Relaxed structures from a DFT study of Si on Zr's site next to Ta on Zr's site in ZrO2 (P21/c)

They can include metastable forms, forms that only their symmetry keeps from distorting, and reference structures, such as a clean host or a free molecule. Many lattices were held, and may come from another functional. Learned potentials proposed many of the starting structures, and made any amorphous part.

A supercell with the defect (48 O, 1 Si, 1 Ta and 22 Zr atoms, charge -1), relaxed in r2SCAN:
72
Lattice="-6.0151 5.2249 5.2704 -6.0151 -5.2249 5.2704 3.43 0 10.5114" pbc="T T T"
O -3.463 0.918 3.434
Zr -1.768 -0.225 3.743
Zr -4.685 -2.847 4.175
Zr -4.664 2.407 4.181
O -2.957 -1.735 4.468
O -1.103 1.3 5.151
O -5.759 -1.275 5.383
O -0.629 -1.265 5.391
O -5.806 3.946 5.414
O -3.906 -3.541 6.108
O -3.893 1.736 6.076
Zr -2.179 -2.386 6.378
Zr -5.078 0.224 6.781
Zr 0.035 0.245 6.81
O -3.375 -0.878 7.079
O -6.707 -3.89 7.771
O -6.671 1.321 7.769
O -1.581 1.373 7.788
O -6.182 -1.367 8.002
O -1.07 -1.327 8.027
O -6.242 3.854 8.03
O -9.478 0.922 8.688
O -4.363 0.866 8.71
O 0.756 0.911 8.696
O -4.482 -4.514 8.758
Zr -7.758 -0.22 8.97
Zr -2.61 -0.208 9.014
Zr 2.464 -0.211 9.01
Zr -5.515 -2.84 9.425
Zr -5.561 2.366 9.425
O -3.764 -1.807 9.658
O -3.862 3.516 9.734
O -8.967 -1.664 9.798
O -7.089 1.238 10.417
O -1.984 1.297 10.396
O -6.56 -1.19 10.593
O -1.476 -1.212 10.633
O -4.794 -3.463 11.349
O -4.779 1.662 11.325
O 0.419 1.683 11.277
Zr -8.151 -2.351 11.645
Zr -3.025 -2.415 11.624
Zr -3.032 2.857 11.639
Zr -0.807 0.252 12.014
Zr -11.181 0.204 12.053
Ta -5.965 0.222 12.06
O -4.228 -0.781 12.263
O 0.876 -0.922 12.358
O -4.274 4.347 12.363
O -9.465 -0.965 12.495
O -7.339 1.392 12.91
O -2.361 1.363 13.028
O -2.432 -3.888 13.104
O -6.783 -1.377 13.054
O -1.919 -1.352 13.266
O -1.963 3.905 13.348
O -5.195 0.849 13.879
Si -9.136 -0.379 14.15
Zr -3.465 -0.215 14.23
Zr -6.461 -2.718 14.671
Zr -6.44 2.321 14.689
O -4.661 -1.708 14.961
O -4.72 3.479 14.987
O -2.786 1.264 15.638
O -2.821 -3.963 15.682
O -7.878 1.417 15.868
O -7.374 -1.418 16.122
O -5.512 1.579 16.515
Zr -3.926 -2.385 16.874
Zr -3.947 2.806 16.878
Zr -6.872 0.213 17.314
O -5.111 -0.926 17.647

A supercell with the defect (48 O, 1 Si, 1 Ta and 22 Zr atoms, charge -1), relaxed in HSE06:
72
Lattice="-6.0151 5.2249 5.2704 -6.0151 -5.2249 5.2704 3.43 0 10.5114" pbc="T T T"
O -3.454 0.933 3.416
Zr -1.772 -0.226 3.74
Zr -4.682 -2.852 4.18
Zr -4.659 2.402 4.182
O -2.971 -1.716 4.486
O -1.091 1.304 5.147
O -5.771 -1.279 5.393
O -0.644 -1.262 5.398
O -5.818 3.943 5.421
O -3.896 -3.557 6.09
O -3.881 1.715 6.056
Zr -2.183 -2.379 6.374
Zr -5.074 0.224 6.783
Zr 0.042 0.246 6.815
O -3.388 -0.898 7.101
O -6.702 -3.894 7.762
O -6.66 1.317 7.762
O -1.567 1.37 7.783
O -6.196 -1.369 8.013
O -1.082 -1.319 8.037
O -6.259 3.851 8.038
O -4.491 -4.504 8.738
O -9.467 0.939 8.668
O -4.353 0.882 8.689
O 0.772 0.925 8.679
Zr -7.763 -0.223 8.971
Zr -2.614 -0.208 9.014
Zr 2.468 -0.213 9.005
Zr -5.511 -2.845 9.43
Zr -5.559 2.36 9.425
O -3.778 -1.789 9.683
O -8.977 -1.651 9.814
O -3.886 3.523 9.754
O -7.081 1.241 10.407
O -1.973 1.304 10.386
O -6.577 -1.187 10.603
O -1.493 -1.198 10.643
O -4.779 -3.482 11.333
O -4.77 1.634 11.308
O 0.428 1.669 11.26
Zr -3.023 -2.414 11.625
Zr -8.154 -2.349 11.647
Zr -3.03 2.858 11.635
Zr -0.802 0.256 12.014
Zr -11.178 0.201 12.054
Ta -5.958 0.222 12.065
O -4.238 -0.795 12.287
O 0.864 -0.937 12.376
O -4.284 4.324 12.384
O -9.484 -0.989 12.506
O -7.304 1.415 12.892
O -2.352 1.36 13.02
O -2.419 -3.895 13.101
O -6.787 -1.383 13.051
O -1.934 -1.357 13.276
O -1.971 3.901 13.353
O -5.187 0.857 13.87
Si -9.137 -0.375 14.159
Zr -3.468 -0.219 14.233
Zr -6.452 -2.72 14.673
Zr -6.427 2.325 14.692
O -4.668 -1.695 14.98
O -4.73 3.497 15.008
O -2.772 1.263 15.63
O -2.809 -3.964 15.678
O -7.848 1.446 15.887
O -7.378 -1.424 16.133
O -5.492 1.563 16.499
Zr -3.929 -2.387 16.877
Zr -3.952 2.808 16.879
Zr -6.861 0.216 17.314
O -5.118 -0.941 17.664

A supercell with the defect (48 O, 1 Si, 1 Ta and 22 Zr atoms, charge -1), relaxed in PBEsol:
72
Lattice="-6.0151 5.2249 5.2704 -6.0151 -5.2249 5.2704 3.43 0 10.5114" pbc="T T T"
O -3.461 0.916 3.429
Zr -1.765 -0.231 3.741
Zr -4.687 -2.855 4.175
Zr -4.665 2.397 4.181
O -2.96 -1.733 4.471
O -1.099 1.295 5.152
O -5.763 -1.274 5.382
O -0.63 -1.265 5.391
O -5.808 3.946 5.411
O -3.905 -3.54 6.097
O -3.889 1.729 6.07
Zr -2.177 -2.379 6.377
Zr -5.083 0.23 6.783
Zr 0.036 0.251 6.81
O -3.382 -0.886 7.087
O -6.709 -3.887 7.771
O -6.67 1.324 7.77
O -1.577 1.37 7.788
O -6.186 -1.367 8.002
O -1.073 -1.33 8.027
O -6.24 3.856 8.03
O -4.473 -4.495 8.746
O -9.475 0.921 8.684
O -4.357 0.872 8.702
O 0.762 0.911 8.694
Zr -7.758 -0.228 8.968
Zr -2.608 -0.215 9.013
Zr 2.469 -0.22 9.008
Zr -5.519 -2.843 9.429
Zr -5.56 2.362 9.426
O -3.775 -1.792 9.674
O -3.859 3.517 9.739
O -8.965 -1.673 9.791
O -7.084 1.235 10.419
O -1.98 1.293 10.396
O -6.565 -1.195 10.596
O -1.478 -1.214 10.634
O -4.789 -3.468 11.346
O -4.771 1.657 11.321
O 0.418 1.687 11.276
Zr -3.021 -2.407 11.624
Zr -8.149 -2.348 11.643
Zr -3.028 2.861 11.637
Zr -0.809 0.258 12.016
Zr -11.184 0.213 12.052
Ta -5.97 0.227 12.06
O -4.237 -0.794 12.277
O 0.875 -0.92 12.361
O -4.277 4.342 12.369
O -9.466 -0.963 12.481
O -7.352 1.389 12.918
O -2.36 1.36 13.03
O -2.428 -3.889 13.1
O -6.807 -1.371 13.068
O -1.922 -1.355 13.266
O -1.963 3.9 13.345
O -5.195 0.852 13.879
Si -9.11 -0.37 14.144
Zr -3.464 -0.224 14.23
Zr -6.462 -2.732 14.671
Zr -6.44 2.32 14.692
O -4.667 -1.708 14.963
O -4.724 3.482 14.993
O -2.787 1.263 15.639
O -2.821 -3.963 15.68
O -7.885 1.407 15.856
O -7.382 -1.409 16.11
O -5.518 1.588 16.516
Zr -3.924 -2.378 16.872
Zr -3.946 2.814 16.878
Zr -6.875 0.219 17.313
O -5.114 -0.921 17.641

A supercell with the defect (48 O, 1 Si, 1 Ta and 22 Zr atoms, charge -1), relaxed in RPBE:
72
Lattice="-6.0151 5.2249 5.2704 -6.0151 -5.2249 5.2704 3.43 0 10.5114" pbc="T T T"
O -3.478 0.895 3.456
Zr -1.766 -0.23 3.745
Zr -4.687 -2.85 4.173
Zr -4.671 2.401 4.18
O -2.944 -1.756 4.447
O -1.114 1.292 5.153
O -5.748 -1.27 5.375
O -0.616 -1.265 5.388
O -5.793 3.949 5.408
O -3.918 -3.521 6.122
O -3.908 1.755 6.095
Zr -2.178 -2.389 6.38
Zr -5.084 0.229 6.781
Zr 0.032 0.247 6.808
O -3.363 -0.859 7.056
O -6.713 -3.886 7.779
O -6.682 1.329 7.774
O -1.594 1.375 7.791
O -6.172 -1.368 7.995
O -1.061 -1.336 8.022
O -6.226 3.857 8.026
O -4.373 0.849 8.73
O -9.491 0.902 8.708
O 0.743 0.891 8.718
O -4.462 -4.505 8.77
Zr -7.758 -0.222 8.967
Zr -2.61 -0.211 9.012
Zr 2.465 -0.215 9.011
Zr -5.516 -2.844 9.422
Zr -5.555 2.372 9.427
O -3.755 -1.819 9.638
O -3.834 3.505 9.711
O -8.956 -1.688 9.769
O -7.099 1.239 10.424
O -1.993 1.288 10.401
O -6.553 -1.193 10.59
O -1.462 -1.223 10.629
O -4.787 1.689 11.345
O 0.41 1.7 11.3
O -4.808 -3.446 11.367
Zr -3.025 -2.416 11.62
Zr -8.151 -2.348 11.64
Zr -3.031 2.865 11.635
Zr -0.812 0.252 12.016
Zr -11.179 0.209 12.057
Ta -5.976 0.228 12.062
O -4.222 -0.775 12.246
O 0.888 -0.905 12.339
O -4.263 4.368 12.342
O -9.445 -0.939 12.464
O -7.39 1.367 12.935
O -2.373 1.365 13.032
O -2.442 -3.883 13.099
O -6.799 -1.371 13.071
O -1.908 -1.354 13.259
O -1.952 3.903 13.339
O -5.207 0.839 13.898
Si -9.087 -0.364 14.14
Zr -3.464 -0.22 14.226
Zr -6.465 -2.725 14.67
Zr -6.453 2.318 14.691
O -4.652 -1.728 14.939
O -4.708 3.461 14.965
O -2.804 1.261 15.642
O -2.832 -3.965 15.683
O -7.913 1.381 15.837
O -7.374 -1.402 16.096
O -5.541 1.61 16.539
Zr -3.922 -2.381 16.872
Zr -3.945 2.813 16.877
Zr -6.882 0.214 17.31
O -5.102 -0.904 17.62
